Calculated properties

1. antiparallel CdI2-type PbCl2 bilayer sliding from AbC AcB to AbC BaC stacking, sites lettered from the bottom, anions in capitals: rev-vdW-DF2 (remark: not checked against measurements) lattice constant (fixed at the lone layer's) 4.307 Å, change in the electrostatic potential step (vacuum above minus below) 161.5 mV, switchable 2D polarization (half the magnitude of the change in the vertical dipole per area) 0.715 pC/m, peak interlayer shear stress 337 MPa, 2D elastic constant C11 of one layer 17.0 N/m, 2D elastic constant C12 of one layer 4.2 N/m
2. alpha-Al2O3 (R-3c), Mg on Al's site next to N on O's site, charge 0, spin 1, about C1 symmetry, nucleus: O with 4 Al at 1.86 to 1.99 Å, 2.58 Å from the atom with the most spin: hybrid DFT (HSE06) net p spin on the atom (in its PAW sphere) 0.045 electrons
3. reaction Si3H8* → SiH3SiHSiH3* + H* on Si-terminated tetragonal MoSi2(112) precovered with 3.6 (Cp) per nm², 1.65 nm² cell: optB88-vdW//rev-vdW-DF2 (remark: the same calculation in rev-vdW-DF2 missed its lab check on clean surfaces' barriers; the layer rearranges into a higher form than its reference, and a lower one may exist; the barrier may be too high, as the path starts above the reactants' lowest state; the search may have missed a lower arrangement of the layer) reverse activation barrier from the separately adsorbed products 1.07 eV
4. grain-boundary C in bcc Ta, S3 (111)[1-10] symmetric tilt boundary, one solute atom per 0.76 nm²: DFT-PBEsol (remark: the same calculation in r2SCAN missed its lab check) segregation energy from an interstitial site in bulk Ta (negative if bound) (most stable site) -0.84 eV
5. Sb_4/SiO2(101) (α-cristobalite, 2.4 OSiMe3 nm⁻², 2.4 OH nm⁻²), unreacted with the surface: rev-vdW-DF2 (remark: the same calculation in r2SCAN+rVV10 missed its lab check; may include a change of the surface itself; the flat form isn't level) energy of the heaped or upright form less the flat-lying form -1.81 eV
6. S adatom defect in free-standing monolayer InSe: rev-vdW-DF2 (remark: not checked against measurements) binding energy of the free neutral atom to the sheet (positive if bound) 2.06 eV
7. In-Ga-O in the amorphous phase (In:Ga at. ratio 1:5), O atom (bonded to 3 Ga; 2.90 Å from the defect) at an O vacancy (charge 0; the missing O was bonded to 4 Ga; nearest metals Ga at 1.9 Å, Ga at 1.9 Å, Ga at 2.4 Å, Ga at 2.8 Å and Ga at 3.1 Å): DFT (r2SCAN) (remark: such values missed their lab check; a learned potential made the glass; includes a lasting rearrangement of the glass) quadrupole coupling C_Q of ¹⁷O 6.70 MHz, field-gradient asymmetry η 0.28
8. interstitial H in amorphous In-Sn oxide (In:Sn = 1:1), mean over sites: hybrid DFT (HSE06) (remark: a learned potential made the glass; not checked against measurements; leaves out levels buried in the valence band, so may be too shallow; some of its traps are shallow in r2SCAN, and may ionise in a larger cell) filled Kohn-Sham defect level relative to the conduction band minimum (charge -1, as a hydroxyl beside two trapped electrons) -0.60 eV
9. baddeleyite (ZrO2), zirconium-site niobium neighboring hydrogen in an interstitial position, charge -1, spin 1/2, about C1 symmetry, nucleus: O with 3 Zr at 2.09 to 2.25 Å, 1 H at 2.16 Å and 1 Nb at 2.18 Å, 2.18 Å from the atom with the most spin: hybrid DFT (HSE06) isotropic ¹⁷O hyperfine coupling a 3.81 MHz, axial ¹⁷O hyperfine coupling b (A∥ = a + 2b) -2.89 MHz, quadrupole coupling eQVzz/h of ¹⁷O -1.45 MHz, field-gradient asymmetry η 0.68, net spin on the atom (in its Voronoi cell) 0.025 electrons, net p spin on the atom (in its PAW sphere) 0.003 electrons
10. bare TiN(100), surface Ti atom (bonded to 5 N, and to N of the adsorbate; level with the adsorbate-free surface's top heavy atom; one of 2 alike) beside the adsorbed product of the step Zr(NMe2)4 → Zr(NMe2)3* + NMe2*, coverage 0.86 per nm²: PBEsol ΔSCF on r²SCAN+rVV10 geometries (remark: its lab check passed, but had no case like this; the program warned about the relaxation's electronic state; its calibration, in a metal, may not carry over; the product may have lower forms) core-level Ti 2p3/2 binding energy (from the Fermi level, calibrated to one measured line) 454.72 eV
11. an O vacancy with 2 N in place of 2 O beside it near the interface of amorphous SiO2 on amorphous InGaZnO4, 0.3 Å into the amorphous SiO2 from interface 1: TASK (remark: one site in one model; a metastable level in HSE06; involves a charge at which two N have bonded as N2 or its anion; the defect moves or rebonds away from this site; includes a wider rearrangement of the stack; the same calculation in HSE06 missed its lab check) transition level above valence band of amorphous InGaZnO4 (+2/+1) 0.42 eV
12. combined attack of HF and H3O⁺ on a ZrF3-OZr(OH)3 cluster representing ZrO2 with Zr–O bond rupture in aqueous medium, 3 further explicit waters, etchant at 1 mol/L, its parts already together, an alternative to the lowest path found, a path on which the metal first binds the new group: ωB97M-V/SMD//B3LYP-D4 (remark: this method missed its lab check; the metal has fewer neighbors than in many solids, so may react far more easily than its film; the metal may hold too few waters; ωB97M-V's barriers on metals are below measured ones; forms with a further bridge, which can be much lower, were left out) Gibbs energy barrier at 25 °C (largest rise from the reactants or any minimum reached first) 40.7 kJ/mol
13. the gas-phase protolysis NbH3F2 + H2 → NbH4F + HF: ωB97X-D3(BJ) Nb-F distance (reacting bond in the first reactant) 1.85 Å, Nb-F Mayer bond order (reacting bond in the first reactant) 0.96, Hirshfeld charge on the Nb in the first reactant 0.81 e, H-H distance (reacting bond in the second reactant) 0.76 Å, H-H Mayer bond order (reacting bond in the second reactant) 1.00
14. alpha-quartz GeO2, oxygen-site nitrogen neighboring hydrogen in an interstitial position, charge +1, spin 1/2, about C1 symmetry, nucleus: O with 2 Ge at 1.74 to 1.75 Å, 3.27 Å from the atom with the most spin: hybrid DFT (HSE06) principal ¹⁷O hyperfine value (smallest in size) -1.83 MHz, principal ¹⁷O hyperfine value (middle in size) -1.88 MHz, principal ¹⁷O hyperfine value (largest in size) -6.34 MHz, core-polarization part of the isotropic ¹⁷O hyperfine coupling 0.99 MHz
15. adsorbed CHOH on Ru(0001) (cyclopentadienyl precoverage 1.3 nm⁻²), 1.59 nm² cell: r²SCAN+rVV10//rev-vdW-DF2 (remark: the same calculation in rev-vdW-DF2 missed its lab check on clean surfaces; an adsorbed state may be short-lived; the clean surface's cell may differ in width) change in adsorption energy from the clean surface (positive if weaker) 0.02 eV
16. ordered Hf0.5Zr0.5O2 (Pc, #7), hafnium-site gallium neighboring hafnium-site tungsten, polar orthorhombic phase, Hf and Zr in alternate (001) planes, charge -1, spin 1, about C1 symmetry, nucleus: O with 1 W at 1.99 Å and 2 Zr at 2.03 to 2.14 Å, 1.99 Å from the atom with the most spin: DD-PBE0 on HSE06 geometries isotropic ¹⁷O hyperfine coupling a 1.42 MHz, axial ¹⁷O hyperfine coupling b (A∥ = a + 2b) 2.69 MHz, quadrupole coupling eQVzz/h of ¹⁷O -2.45 MHz, net spin on the atom (in its Voronoi cell) 0.070 electrons
17. diamond-cubic Ge, platinum at a substitutional site, at the measured lattice, charge +1, spin 1/2, about C3v symmetry: hybrid DFT (HSE06) (remark: sensitive to the k-mesh) net spin on all the Ge atoms 0.76 electrons, net spin on all the Pt atoms 0.24 electrons
18. bixbyite In2O3 (Ia-3, #206), nitrogen in an interstitial position, charge +2, spin 1/2, about C1 symmetry, nucleus: In with 5 O at 2.09 to 2.23 Å and 1 N at 2.29 Å, 2.29 Å from the atom with the most spin: r²SCAN on HSE06 geometries quadrupole coupling eQVzz/h of ¹¹⁵In 121 MHz, net spin on the atom (in its Voronoi cell) 0.004 electrons
19. TiSi2 (Fddd, #70), randomly distributed substitutional Zn on Si sites, 6.2 per 100 lattice sites, or 9% of the Si sites: DFT-PBEsol density 4.38 g/cm³, volume change from the perfect crystal with as many sites (uncertain by 0.5 points or more) 1.6 %
20. Si0.5Ge0.5(100)-(2×1):H with one H per dimer atom, surface Si atom (bonded to 2 Si and Ge, and to Sn of the adsorbate; 0.1 Å below the adsorbate-free surface's top heavy atom) beside the adsorbed product of the step Si-H* + Sn(NMe2)4 → Si-Sn(NMe2)3* + HNMe2, coverage 0.82 per nm²: r²SCAN ΔSCF on r²SCAN+rVV10 geometries (remark: its lab check passed, but had no case like this; one random arrangement of the alloy; the product may have lower forms) core-level Si 2p3/2 binding energy (from the vacuum level of the adsorbate-free surface, calibrated to one measured line) 104.01 eV, core-level Si 2p3/2 binding-energy shift (relative to the substrate's own line) 0.05 eV, initial-state part of the Si 2p3/2 shift (relative to the substrate's own line) 0.02 eV, final-state (screening) part of the Si 2p3/2 shift (relative to the substrate's own line) 0.03 eV
21. amorphous Ga-Zn oxide (Ga:Zn = 1:2), Zn atom (bonded to 4 O at 1.93 to 2.07 Å), defect-free, quenched sample 7: LAK on r²SCAN geometries (remark: such values missed their lab check; a learned potential made the glass) quadrupole coupling C_Q of ⁶⁷Zn 15.7 MHz
22. SnSe2 monolayer supported on a polar α-In2Se3-like In2Te3 monolayer, 2×2 on √3×√3 cells, rotated by 30°, the polar layer strained to fit, the polar layer's dipole towards SnSe2, which lies on its fourfold side: HSE06 on r²SCAN+rVV10 geometries (remark: not checked against measurements; rough, as the gap is nearly or fully closed) valence band offset (SnSe2's edge minus the polar layer's) -1.373 eV, valence band edge of SnSe2 relative to the vacuum below the polar layer -7.470 eV, conduction band edge of SnSe2 relative to the vacuum below the polar layer -6.045 eV
23. MoP (P-6m2, #187), freestanding (0001) thin film (t = 3.02 nm), 19 atomic layers, both faces Mo-terminated, with 5.5 H atoms/nm² adsorbed in an ordered layer on the top face, 300 K, current along [1-100]: PBEsol + non-self-consistent spin-orbit coupling on rescaled r²SCAN geometries (remark: not checked against measurements) ballistic conductance per width (Fermi level shifted by -0.2 eV) 22.5 G₀/nm, ballistic conductance per width (Fermi level shifted by -0.1 eV) 22.5 G₀/nm, ballistic conductance per width (Fermi level shifted by +0.1 eV) 21.7 G₀/nm, ballistic conductance per width (Fermi level shifted by +0.2 eV) 20.8 G₀/nm
24. the aqueous reaction H3PO4 + Si(OH)3(OSi(OSiH3)3) → Si(OH)3(OP(O)(OH)2) + Si(OH)(OSiH3)3, undissociated molecules at 1 mol/L in pure water, no explicit solvent: DLPNO-CCSD(T)/CBS//B3LYP-D4 plus ωB97M-V/SMD solvation (remark: checked against only a few measurements) Gibbs energy of reaction at 25 °C 9.4 kJ/mol